We ran HSE06 on r²SCAN geometries on a Ga atom (neighbours O at 1.79, 1.86, 1.90 and 1.91 Å; nearest metal Ga at 3.10 Å; 6.5 Å from the defect) at an O vacancy holding one H (charge 0; as H on metal; the missing O was bonded to 3 Ga; nearest metals Ga at 1.5 Å, Ga at 2.0 Å, Ga at 3.0 Å, Ga at 3.2 Å and Ga at 3.3 Å) in non-crystalline Ga2O3 (remark: not checked against measurements; a learned potential made the glass; this method's Ga and In couplings were 30 to 70% too small in two measured radicals; the isotropic part lacks core polarization; this form is never the stable one in HSE06) and found that its isotropic average Tr(A)/3 of the ⁶⁹Ga hyperfine tensor is 172 MHz, its ⁶⁹Ga hyperfine tensor eigenvalue closest to zero is 165 MHz, its intermediate-magnitude principal component of the gallium-69 hyperfine interaction is 166 MHz and its largest-magnitude ⁶⁹Ga A-tensor principal component is 185 MHz.
We ran DFT-r2SCAN on a Ga atom (neighbours O at 1.89, 1.90, 1.92 and 2.31 Å; nearest metal Ga at 2.70 Å; 2.25 Å from the defect) with the most spin in its sphere at an O vacancy holding one H (charge 0; as H on metal; the missing O was bonded to 2 Ga and 1 Zn; nearest metals Zn at 1.7 Å, Ga at 1.8 Å, Ga at 2.2 Å, Zn at 3.8 Å and Zn at 3.8 Å) in a-GaZnO (Ga:Zn = 2:1) (remark: not checked against measurements; a learned potential made the glass; the structure isn't a minimum in HSE06; it may ionize in a larger cell; this method's Ga and In couplings were 30 to 70% too small in two measured radicals; the isotropic part lacks core polarization; this form is never the stable one in HSE06) and found that its isotropic average Tr(A)/3 of the ⁶⁹Ga hyperfine tensor is 3169 MHz, its ⁶⁹Ga hyperfine tensor eigenvalue closest to zero is 3105 MHz, its intermediate-magnitude principal component of the gallium-69 hyperfine interaction is 3107 MHz and its largest-magnitude ⁶⁹Ga A-tensor principal component is 3294 MHz.
We ran DFT-r2SCAN on a Ga atom (neighbours O at 1.81, 1.87, 1.90 and 1.97 Å; H at 1.78 Å; nearest metal Ga at 2.66 Å; 1.78 Å from the defect) at an O vacancy holding one H (charge 0; as H on metal; the missing O was bonded to 3 Ga; nearest metals Ga at 1.6 Å, Ga at 1.7 Å, Ga at 2.3 Å, Ga at 3.3 Å and Ga at 3.4 Å) in a-GaZnO (Ga:Zn = 5:1) (remark: not checked against measurements; a learned potential made the glass; this method's Ga and In couplings were 30 to 70% too small in two measured radicals; the isotropic part lacks core polarization; this form is never the stable one in HSE06) and found that its isotropic average Tr(A)/3 of the ⁶⁹Ga hyperfine tensor is 274 MHz, its ⁶⁹Ga hyperfine tensor eigenvalue closest to zero is 248 MHz, its intermediate-magnitude principal component of the gallium-69 hyperfine interaction is 252 MHz and its largest-magnitude ⁶⁹Ga A-tensor principal component is 322 MHz.